First-principles data

| formula | space group | case | method | remark | result |
|---|---|---|---|---|---|
| Cr at the Σ7 (321)[-111] symmetric tilt grain boundary in bcc Mo | - | Mo substitutional site, 2.0 Å off the boundary plane, 1 solute/0.93 nm² | DFT-r2SCAN | this method missed its lab check | segregation energy relative to a substitutional site in bulk Mo (negative = favorable segregation) -0.11 eV |
| LaF3(0001) slab | - | ligand transfer F* + SiHCl3 → Cl* + SiHFCl2, which hands Cl to a top La atom (originally bonded to 9 F), 1.33 nm² surface cell | RPBE//r²SCAN+rVV10 | not checked against measurements; other bonds change too | ΔE_reaction, most strongly bound state found to noninteracting products -0.19 eV |
| AsIn | - | Cd dopant on an In site (CdIn), -1 charge state, 1 × 10²⁰ defects per cm³, at 300 K within the relaxation time approximation, excluding scattering by free carriers | PBEsol (partly with r²SCAN force constants) + T-matrix and Boltzmann transport | the same calculation in r2SCAN missed its lab check on dopants that give free carriers; the defect's scattering is probably a little low; the host's gap nearly or wholly closes in this functional | frequency below which phonons carry 50% of the heat 0.96 THz; cutoff phonon mean free path for 50% accumulation of κ_lat 330 nm |
| (0001)-oriented α-Al2O3 with its surface hydroxylated to 15.3 bridging OH per nm² | - | C atom (in a molecule with no bond to the surface; bonded to 3 H and C) of intact adsorbed SiMe3(OEt), surface coverage 0.73 nm⁻² | PBEsol ΔSCF on r²SCAN+rVV10 geometries | not checked against measurements | core-level C 1s binding-energy shift (relative to C bonded to 3 H and C in gaseous SiMe3(OEt)) -0.87 eV |
| HBr adsorbed on hydroxylated monoclinic ZrO2(001) with 7.5 × 10¹⁴ bridging OH per cm² | - | coverage 0.93 × 10¹⁴ cm⁻², molecular state | ωB97M-V//r²SCAN+rVV10 | not checked against measurements; at best metastable, as a reacted form is lower in r2SCAN+rVV10 | adsorption energy, defined as E(adsorbate/surface) − E(surface) − E(free adsorbate) -0.34 eV |
| unsupported 5-cation-layer HfO2 (111) slab cleaved from the cubic Fm-3m phase | - | 2 O per face in a 44 Å² surface unit cell, each replaced with 2 F | r²SCAN on r²SCAN+rVV10 geometries | not checked against measurements; the film left that phase as it relaxed, and what it became depends on the search | surface excess energy per unit area, averaged over the top and bottom surfaces and referenced to the crystal and free HF and H2O at 0 K -0.752 J/m²; relative energy (references: monoclinic P21/c bulk, free HF and free H2O, 0 K) 26.7 meV per cation; vacuum-level difference ΔE_vac between the two sides (absolute value) 0.00 eV |
| single Zn adatom at a densely packed step edge of Cu(100) | - | - | transition-state theory on RPBE with r²SCAN+rVV10's prefactor | the same calculation in r2SCAN+rVV10 missed its lab check on barriers | terrace hopping rate per path at 25 °C 1.4e+08 s⁻¹; terrace hopping rate per path at 100 °C 1.1e+09 s⁻¹; terrace hopping rate per path at 250 °C 1.2e+10 s⁻¹; terrace hopping rate per path at 400 °C 4.3e+10 s⁻¹ |
| transition state of the gas-phase ligand exchange Mo(CH2CHCH2)Cp(CO)2 + Al(C2H5)3 → Mo(C2H5)Cp(CO)2 + Al(CH2CHCH2)(C2H5)2 | - | singlet-state reaction | ωB97X-D3(BJ) | - | breaking molybdenum–carbon bond distance 2.23 Å; Mayer bond index of the breaking Mo···C bond 1.07; breaking aluminum–carbon bond distance 1.98 Å; Mayer bond index of the breaking Al···C bond 0.99; interatomic distance R(Mo-C) of the incipient bond 3.53 Å; BO_Mayer(Mo–C) of the forming bond 0.03 |
| β-Si3N4(0001) functionalized with NH2 at 6.0/nm² and NH at 6.0/nm² | - | band of the skeletal bend at C bonded to three C and Hf (mixed with the skeletal bend at CH bonded to two C and Hf; the higher in wavenumber of 2 such; 3 modes per cell) at the reacting site after the step N-H* + Hf(MeCp)2Me(OMe) → N-Hf(MeCp)2(OMe)* + CH4, cell area 1.5 nm² | DFT-PBEsol | not checked against measurements; the product may have lower forms; rough, from few k-points | infrared band strength per cell, summed over the two in-plane axes 48 km/mol |
| gaseous Mo(CO)5(PMe3) | - | name: pentacarbonyl(trimethylphosphine)molybdenum | binary-encounter-Bethe (BEB) theory on G0W0 levels//ωB97X-D3(BJ) | not checked against measurements | k_ion (Maxwellian electrons, k_BT = 2 eV) 1.7e-15 m³/s; k_ion (Maxwellian electrons, k_BT = 3 eV) 9.4e-15 m³/s; k_ion (Maxwellian electrons, k_BT = 5 eV) 5e-14 m³/s; k_ion (Maxwellian electrons, k_BT = 10 eV) 2.4e-13 m³/s |
| rutile SnO2 | P42/mnm | Cr on Sn's site, charge +1, spin 1/2, about D2h symmetry, nucleus: Cr with 6 O at 1.89 to 1.90 Å, part of the defect and with the most spin | PBEsol on HSE06 geometries | the ground state is unsure | spin-up minus spin-down electron count in the atom's Voronoi cell 1.111 electrons |
| non-crystalline In-Ga oxide of metal composition In:Ga = 2:1 | - | 13 O atoms (those within 4 Å of the defect) at an O vacancy (charge 0; the missing O was bonded to 2 In and 1 Ga; nearest metals Ga at 1.5 Å, In at 1.9 Å, In at 2.4 Å, In at 3.2 Å and Ga at 3.3 Å) | DFT-r2SCAN | not checked against measurements; a learned potential made the glass | mean initial-state ΔE_B(O 1s) relative to the same atoms with no defect 0.03 eV |
| Al_Ru substitutional defect at the Σ9 (221)[1-10] symmetric tilt GB in RuAl (CsCl type) | - | substituting on the most open Ru site, one antisite atom per 0.80 nm² | DFT-r2SCAN | not checked against measurements | E_seg relative to a substitutional site in bulk RuAl (negative if bound) 0.46 eV |
| C-type O3Sc2 | - | Ir dopant on a Sc site (IrSc), Wyckoff 8a site, 6-fold coordinated by O, mean neighbour distance 2.12 Å | DFT-r2SCAN | - | shortest Ir–O separation, defect charge +3 1.95 Å; Ir off-site displacement, q = +3 0.00 Å; shortest Ir–O separation, defect charge +1 2.03 Å; Ir off-site displacement, q = +1 0.00 Å; shortest Ir–O separation, defect charge -3 1.99 Å; Ir off-site displacement, q = -3 1.19 Å |
| near-interface V_S, amorphous Al2O3 on 1L MoS2 | - | 1L-MoS2 side of interface 1, defect-interface separation 1.5 Å | HSE06+D3(BJ) | one site in one model; a broken-symmetry spin state; this method missed its lab check | E_t − E_V (0/-1, ML MoS2) 1.40 eV; E_t − E_V (-1/-2, ML MoS2) 2.06 eV |
| CuAu-I ordered In0.5Ga0.5As | P-4m2 | Ag dopant on a Ga site (AgGa), total magnetization (μB): 1 for q = -1, 0 for q = -2 | HSE06 + one-dimensional multiphonon theory | other routes probably dominate; such values missed their lab check badly, and real capture can be far faster | σ_n (direct multiphonon, 300 K, q = -1) 1.6e-18 cm²; σ_n (direct multiphonon, 150 K, q = -1) 1.5e-18 cm²; σ_n (direct multiphonon, 450 K, q = -1) 1.4e-18 cm²; C_n (300 K, direct multiphonon capture, defect charge q = -1 before capture) 9.6e-11 cm³/s; E_a of the electron capture cross section around 300 K, defect initially in charge state -1 0.00 eV |
| non-crystalline In-Zn oxide of metal composition In:Zn = 1:5 | - | O atom (bonded to 1 In and 3 Zn; 2.69 Å from the defect) at an O vacancy (charge +2; the missing O was bonded to 1 In and 3 Zn; nearest metals Zn at 2.4 Å, Zn at 2.5 Å, Zn at 2.7 Å, Zn at 3.1 Å and In at 3.1 Å) | LAK on r²SCAN geometries | such values missed their lab check; a learned potential made the glass; includes a lasting rearrangement of the glass | ¹⁷O quadrupolar coupling constant C_Q -1.97 MHz |
| amorphous 3:2:1 indium-gallium-zinc oxide | - | In atom (bonded to 5 O; 3.62 Å from the defect) at an O vacancy (charge 0; the missing O was bonded to 1 In, 1 Ga and 1 Zn; nearest metals Zn at 1.5 Å, Ga at 1.7 Å, In at 2.5 Å, In at 3.1 Å and Ga at 3.4 Å) | LAK on r²SCAN geometries | such values missed their lab check, which had only other elements; a learned potential made the glass | ¹¹⁵In NQCC (C_Q) 194 MHz |
| the reaction CHCHCHCC* → CHCHCH* + C2* on Al/Cu-terminated η2-CuAl(001) (axes b < c < a) | - | - | RPBE//rev-vdW-DF2 | not checked against measurements; the surface itself rearranges | ΔE of reaction with adsorbates at infinite separation 0.16 eV |
| Zn2SnO4 (P4122) with Ta on 25% of the Sn sites (3.1×10²¹ cm⁻³) | - | periodic array of neutral dopants, at the undoped r2SCAN lattice, no spin-orbit coupling | HSE06 on r²SCAN geometries | not checked against measurements; one dopant per cell can't show mixed charge states | number of free electrons donated by each dopant atom 1 |
| BP | F-43m | P on B's site at the P core of the 30° Shockley partial, Burgers vector 1/6⟨112⟩, line along ⟨110⟩, glide plane (111), core structure: glide set, with its core atoms paired along the line, one defect per 12.8 Å of line | DFT-r2SCAN | this method missed its lab check in Si | binding energy to the dislocation (positive = attractive) for a mid-gap Fermi level, charge state 0 at the core and +2 in the bulk 1.02 eV; defect–dislocation interaction energy at defect charge q = +1, with attraction counted as positive 0.87 eV; defect–dislocation interaction energy at defect charge q = 0, with attraction counted as positive 1.57 eV |
| an SnS-type monolayer of PbSnSSe (Sn and Se above, Pb and S below) | - | in a form with the polar displacement along the diagonal, on its own relaxed lattice | r²SCAN+rVV10 | not checked against measurements | energy referenced to the polar state 1.25 meV per 4-atom cell |
| SiH3Cl adsorbed on Si-terminated tetragonal WSi2(112) precovered with 9.6 CO per nm² | - | 1.24 nm² cell | rev-vdW-DF2 | the surface itself rearranges; the layer rearranges into a lower form than its reference; an adsorbed state may be short-lived; the layer has a lower arrangement that the search missed; the search may have missed a lower arrangement of the layer; may include a further rebuilding of the surface; the layer is metastable | r_max(Si–H), adsorbate-internal bonds 1.50 Å; d(Si–Cl) in the adsorbate 2.07 Å |
| ScF3(100) at its fivefold site | - | ligand transfer F* + TiCl4 → Cl* + TiFCl3, which hands Cl to a top Sc atom (originally bonded to 5 F; already with 2 Cl in place of as many F), 1.62 nm² cell | r²SCAN+rVV10 | other bonds change too; the saddle covers only part of the step | TS Bader partial charge on the reacting F atom -0.72 e; TS Bader partial charge on the reacting Ti atom 2.12 e; TS Bader partial charge on the reacting Cl atom -0.71 e |